harmonic transition-state theory on optB88-vdW//rev-vdW-DF2 gives the reaction Ru(dmpd)* + O* → Ru(CH3C(CH2)CC(CH2)CH3)* + OH* on Ru(10-11) (dmpd: 2,4-dimethylpentadienyl) (remark: the same calculation in rev-vdW-DF2 missed its lab check on barriers) a log10 of the forward rate constant in s⁻¹ at 200 °C, per site at unit coverages of -3.5, a log10 of the forward rate constant in s⁻¹ at 300 °C, per site at unit coverages of -0.5, a log10 of the forward rate constant in s⁻¹ at 400 °C, per site at unit coverages of 1.6 and a log10 of the reverse rate constant in s⁻¹ at 300 °C, per site at unit coverages of 3.2.

harmonic transition-state theory on r2SCAN+rVV10//rev-vdW-DF2 gives the reaction SiHF2* → SiF2* + H* on Mo(110) (remark: the same calculation in rev-vdW-DF2 missed its lab check on barriers) a log₁₀ of the forward rate constant kf (s⁻¹) at 200 °C of 12.8, a log₁₀ of the forward rate constant kf (s⁻¹) at 300 °C of 12.9, a log₁₀ of the forward rate constant kf (s⁻¹) at 400 °C of 13.0 and a log10 of the reverse rate constant in s⁻¹ at 300 °C, per site at unit coverages of 11.4.